Computed values

At the LMBJ level, beryllium peroxide (Pa-3) shows a theoretical band gap of 6.66 eV.
At the PET-OMAD-S (machine-learned potential) level, Au2Al3 (P-3m1) shows a cell volume per atom of 17.6 Å^3/atom.
According to MS-PBEl, Au2CrO2 (P-3m1) (+1% biaxial strain in the (0001) plane) has a theoretical band gap of 0.00 eV.
According to r2SCAN meta-GGA, CdZn2PBr3 (Pm) (remark: without LO-TO splitting) has a top zone-centre optical mode of 393 1/cm.
At the r²SCAN+rVV10 level, Co4AlSi3 (Im-3m) shows a net magnetic moment μ of 0.40 μB per atom.
At the SevenNet-0 (machine-learned potential) level, K2SiF2Cl4 (C2/m) shows a cell volume per atom of 25.2 Å^3/atom.
At the r2SCAN meta-GGA level, molybdenum diphosphide (Cmc21) (under uniaxial strain of -0.5% in the [100] direction) (remark: without LO-TO splitting) shows a top zone-centre optical mode of 535 1/cm.
According to MS2, Al3BN2P2 (P-4m2) (at a pressure of 8 GPa) has a theoretical minimum direct energy gap of 0.703 eV.
According to DFT-LDA, ordered SnSe1.75S0.25 (R3m) has an E_form of -0.33 eV atom⁻¹.
At the r2SCAN meta-GGA level, Ag3Cu5 (Cmmm) shows a cell volume per atom of 13.7 Å^3/atom.
At the r2SCAN meta-GGA level, K2SrCd2S4 (C2/m) shows a cell volume per atom of 27.7 Å^3/atom.
According to MACE-MPA-0 (machine-learned potential), Li2TlAsO4 (I-42m) has a C44 of 8.66 GPa, a Voigt-Reuss-Hill Poisson ratio ν_VRH of 0.378, a polycrystalline longitudinal elastic wave velocity v_l of 3.716 km s⁻¹, a transverse sound velocity v_t of the polycrystalline aggregate of 1.647 km s⁻¹ and a Debye temperature Θ_D from the average sound velocity of 228.8 K.
According to r2SCAN meta-GGA, ordered Cd0.5Hg0.25Zn0.25Te (P-4m2) (remark: without LO-TO splitting) has a top zone-centre optical mode of 172 1/cm.
At the GGA-PBEsol level, D022 MoNi3 shows a ρ(300 K) of 18.7 μΩ cm.
At the rVV10 level, BaTeI (Immm) shows a cell volume per atom of 43.9 Å^3/atom.
At the HSE06 hybrid DFT level, Y2Fe2BC (Imma) shows a cell volume per atom of 15.8 Å^3/atom.